CoScSi [P-62m] | r²SCAN | calculated density 4.93 g cm⁻³ | energy above the convex hull of competing phases 87 meV/atom | cohesive energy 5.17 eV/atom | density of states at the Fermi level 0.28 per eV per atom
K3AlP2 [Ibam] | r²SCAN | calculated density 1.98 g cm⁻³ | energy above the convex hull of competing phases -32 meV/atom | cohesive energy 2.79 eV/atom
C3N3P [R3m] | r2SCAN+D4 | calculated density 1.12 g cm⁻³ | energy above the convex hull of competing phases 840 meV/atom
CdLu2 [P63/mmc] | r²SCAN | calculated density 9.96 g cm⁻³ | energy above the convex hull of competing phases 12 meV/atom | cohesive energy 3.45 eV/atom | density of states at the Fermi level 0.36 per eV per atom
O6Sr2VW [I4/m] | r2SCAN+rVV10 | calculated density 6.91 g cm⁻³ | energy above the convex hull of competing phases -36 meV/atom | cohesive energy 6.42 eV/atom | density of states at the Fermi level 0.09 per eV per atom
Lu5Fe2O12 [C2] | r2SCAN+U | calculated density 8.59 g cm⁻³ | energy above the convex hull of competing phases 7 meV/atom
F3Gd2NaO2 [R3m] | PBE | calculated density 6.07 g cm⁻³ | energy above the convex hull of competing phases 54 meV/atom | cohesive energy 5.74 eV/atom
AuI6Rb2Rh [P21/c] | r2SCAN+rVV10 | calculated density 5.76 g cm⁻³ | energy above the convex hull of competing phases 77 meV/atom | cohesive energy 2.77 eV/atom
Mg2Pd2Sn [P-3m1] | r²SCAN | calculated density 6.56 g cm⁻³ | cohesive energy 3.53 eV/atom | density of states at the Fermi level 0.385 per eV per atom
Zr5RuSb3 [P63/mcm] | r²SCAN | calculated density 7.98 g cm⁻³ | energy above the convex hull of competing phases 55 meV/atom | cohesive energy 5.43 eV/atom | density of states at the Fermi level 0.94 per eV per atom
BN4NiSc4 [P4/nmm] | r²SCAN | calculated density 4.67 g cm⁻³ | energy above the convex hull of competing phases 16 meV/atom | cohesive energy 6.40 eV/atom | density of states at the Fermi level 0.19 per eV per atom
Ti2OS [P63/mmc] | PBE | calculated density 4.80 g cm⁻³ | energy above the convex hull of competing phases 224 meV/atom | cohesive energy 5.97 eV/atom | density of states at the Fermi level 0.74 per eV per atom
F6SrTi [R-3] | r²SCAN | calculated density 2.72 g cm⁻³ | energy above the convex hull of competing phases 14 meV/atom | cohesive energy 5.38 eV/atom
double perovskite IrNiO6Sr2 [P21/c] | r²SCAN | calculated density 7.18 g cm⁻³ | energy above the convex hull of competing phases -41 meV/atom | cohesive energy 5.17 eV/atom
IrPSb [Pc] | r2SCAN+rVV10 | calculated density 10.34 g cm⁻³ | energy above the convex hull of competing phases 86 meV/atom | cohesive energy 5.20 eV/atom
Co2RhS4 [Imma] | r²SCAN | calculated density 5.16 g cm⁻³ | energy above the convex hull of competing phases 6 meV/atom | cohesive energy 4.39 eV/atom
AlH4Li [P21/c] | r²SCAN | calculated density 1.24 g cm⁻³ | energy above the convex hull of competing phases -8 meV/atom | cohesive energy 2.65 eV/atom [observed: AlH4Li (monoclinic, P21/c): density = 0.9 g/cm³]
Cl3CsTl [Fm-3m] | r2SCAN+rVV10 | calculated density 4.37 g cm⁻³ | energy above the convex hull of competing phases 18 meV/atom | cohesive energy 3.03 eV/atom
RbY2SbSe5 [Pm] | r2SCAN+rVV10 | calculated density 4.74 g cm⁻³ | energy above the convex hull of competing phases 27 meV/atom | cohesive energy 4.44 eV/atom
AsFe2O5 [I41md] | r2SCAN+U | calculated density 4.54 g cm⁻³
TlCrO2 [R-3m] | r2SCAN+rVV10 | calculated density 9.25 g cm⁻³ | cohesive energy 4.67 eV/atom | density of states at the Fermi level 0.312 per eV per atom
CPS2U4 [R-3m] | r²SCAN | calculated density 10.68 g cm⁻³ | energy above the convex hull of competing phases 30 meV/atom | cohesive energy 6.12 eV/atom | density of states at the Fermi level 1.05 per eV per atom
β-NOTa [P21/c] | r2SCAN+rVV10 | calculated density 11.02 g cm⁻³ | energy above the convex hull of competing phases -81 meV/atom | cohesive energy 7.57 eV/atom
Sr3ZnTa2O9 [P-3m1] | r²SCAN | calculated density 7.13 g cm⁻³ | energy above the convex hull of competing phases -11 meV/atom | cohesive energy 6.32 eV/atom
RbTe5Y3 [C2/m] | r2SCAN+rVV10 | calculated density 4.96 g cm⁻³ | energy above the convex hull of competing phases 13 meV/atom | cohesive energy 4.59 eV/atom
B4Li7Rh7 [Cmmm] | r²SCAN | calculated density 6.08 g cm⁻³ | energy above the convex hull of competing phases 10 meV/atom | cohesive energy 4.54 eV/atom | density of states at the Fermi level 0.31 per eV per atom
Sr2Cu2O5 [Ima2] | PBEsol | calculated density 5.51 g cm⁻³ | density of states at the Fermi level 0.30 per eV per atom
LuB2C [Pbam] | r²SCAN | calculated density 8.59 g cm⁻³ | energy above the convex hull of competing phases -15 meV/atom | cohesive energy 6.71 eV/atom | density of states at the Fermi level 0.18 per eV per atom
UZrO4Cl2 [Pm], no spin | r2SCAN+rVV10 | calculated density 5.43 g cm⁻³ | cohesive energy 6.14 eV/atom
AuGeLu [P63mc] | r²SCAN | calculated density 12.35 g cm⁻³ | energy above the convex hull of competing phases -66 meV/atom | cohesive energy 4.70 eV/atom | density of states at the Fermi level 0.107 per eV per atom
Fe3Li5O8 [C2/m] | r2SCAN+U | calculated density 3.94 g cm⁻³ | energy above the convex hull of competing phases 28 meV/atom
NaSiO(AsO4) [C2/c] | r²SCAN | calculated density 4.19 g cm⁻³ | energy above the convex hull of competing phases 81 meV/atom | cohesive energy 4.93 eV/atom